Relaxed structures from a DFT study of the reaction Rh(CH2CHCHCH2)(Cp)* → Rh(CH2CHCCH2)(Cp)* + H* on Rh(211) precovered with 1.7 (Cp) per nm²

They can include metastable forms and reference structures, such as a clean host or a free molecule. Learned potentials proposed many of the starting structures, and made any amorphous part.

A slab (C15H15Rh120), relaxed in rev-vdW-DF2 with the first 60 atoms held:
150
Lattice="13.4753 0 0 -2.6951 13.2031 0 0 0 25" pbc="T T F"
Rh 6.738 0 6
Rh -0.27 1.32 6
Rh 6.199 2.641 6
Rh -0.808 3.961 6
Rh 5.66 5.281 6
Rh -1.347 6.601 6
Rh 5.121 7.922 6
Rh -1.887 9.242 6
Rh 4.582 10.562 6
Rh -2.426 11.883 6
Rh 2.156 0.44 6.778
Rh 8.624 1.76 6.778
Rh 1.617 3.081 6.778
Rh 8.085 4.401 6.778
Rh 1.078 5.721 6.778
Rh 7.546 7.042 6.778
Rh 0.539 8.362 6.778
Rh 7.007 9.682 6.778
Rh 0 11.002 6.778
Rh 6.468 12.323 6.778
Rh 11.05 0.88 7.556
Rh 4.043 2.2 7.556
Rh 10.511 3.521 7.556
Rh 3.504 4.841 7.556
Rh 9.972 6.161 7.556
Rh 2.965 7.482 7.556
Rh 9.433 8.802 7.556
Rh 2.426 10.122 7.556
Rh 8.894 11.443 7.556
Rh 1.887 12.763 7.556
Rh 0 0 8.334
Rh 6.468 1.32 8.334
Rh -0.539 2.641 8.334
Rh 5.929 3.961 8.334
Rh -1.078 5.281 8.334
Rh 5.39 6.601 8.334
Rh -1.617 7.922 8.334
Rh 4.851 9.242 8.334
Rh -2.156 10.562 8.334
Rh 4.312 11.883 8.334
Rh 8.894 0.44 9.112
Rh 1.887 1.76 9.112
Rh 8.355 3.081 9.112
Rh 1.347 4.401 9.112
Rh 7.816 5.721 9.112
Rh 0.808 7.042 9.112
Rh 7.277 8.362 9.112
Rh 0.27 9.682 9.112
Rh 6.738 11.002 9.112
Rh -0.269 12.323 9.112
Rh 4.312 0.88 9.89
Rh 10.78 2.2 9.89
Rh 3.773 3.521 9.89
Rh 10.241 4.841 9.89
Rh 3.234 6.161 9.89
Rh 9.702 7.482 9.89
Rh 2.695 8.802 9.89
Rh 9.163 10.122 9.89
Rh 2.156 11.443 9.89
Rh 8.624 12.763 9.89
Rh 5.117 7.922 10.639
Rh 4.563 10.56 10.65
Rh 6.719 0 10.655
Rh 13.187 1.319 10.658
Rh 6.183 2.639 10.657
Rh 12.647 3.957 10.674
Rh 5.641 5.277 10.655
Rh 12.109 6.598 10.689
Rh 11.566 9.233 10.67
Rh 11.027 11.882 10.661
Rh 2.128 0.45 11.415
Rh 8.61 1.753 11.393
Rh 1.589 3.064 11.414
Rh 8.07 4.396 11.389
Rh 1.039 5.705 11.403
Rh 7.521 7.043 11.402
Rh 0.499 8.352 11.397
Rh 6.982 9.681 11.401
Rh -0.028 11.005 11.388
Rh 6.441 12.315 11.393
Rh 11.053 0.857 12.207
Rh 4.039 2.198 12.182
Rh 10.523 3.516 12.185
Rh 3.504 4.826 12.186
Rh 9.974 6.172 12.172
Rh 2.954 7.473 12.161
Rh 9.437 8.822 12.213
Rh 2.417 10.129 12.166
Rh 8.89 11.447 12.191
Rh 1.882 12.786 12.188
Rh 0.002 0.004 13.024
Rh 6.456 1.325 13.021
Rh -0.537 2.63 13.036
Rh 5.929 3.951 13.025
Rh 5.373 6.603 13.021
Rh 4.833 9.244 13.019
Rh -2.152 10.569 13.009
Rh 4.306 11.901 13.034
Rh 12.383 5.262 13.241
Rh 11.841 7.952 13.252
Rh 8.871 0.445 13.687
Rh 8.308 3.063 13.696
Rh 1.359 4.407 13.673
Rh 7.739 5.702 13.69
Rh 0.799 7.049 13.722
Rh 7.221 8.363 13.697
Rh 0.282 9.712 13.686
Rh 6.675 10.997 13.675
Rh -0.279 12.3 13.68
Rh 1.841 1.75 13.845
Rh 10.691 2.199 14.408
Rh 10.087 4.824 14.427
Rh 3.209 6.192 14.401
Rh 9.549 7.419 14.425
Rh 2.674 8.803 14.404
Rh 2.126 11.412 14.404
Rh 4.26 0.845 14.469
Rh 3.732 3.529 14.457
Rh 9.098 10.138 14.467
Rh 8.579 12.772 14.538
C -0.913 5.492 15.471
C -0.258 6.828 15.483
C -1.378 7.808 15.47
H -0.353 4.612 15.809
H -1.185 8.832 15.811
C 2.014 1.821 16.01
C 11.182 5.663 15.98
C 10.887 7.117 15.978
H 0.549 6.993 16.222
C 3.078 0.827 16.288
H 0.978 1.636 16.318
C 2.633 3.14 16.28
C 10.014 12.267 16.327
H -2.484 12.743 16.307
C 9.816 10.818 16.366
C 8.395 10.592 16.47
C 7.757 11.918 16.512
C 4.304 1.52 16.565
C 4.029 2.954 16.56
H 2.051 4.012 16.582
C 8.775 12.922 16.636
H 0.168 13.004 16.591
H 10.605 10.13 16.673
H 6.699 12.074 16.717
H 10.833 5.039 16.817
H 10.327 7.554 16.82
H 7.911 9.699 16.865
H 11.343 0.738 17
H 5.19 1.084 17.027
H 4.69 3.693 17.014
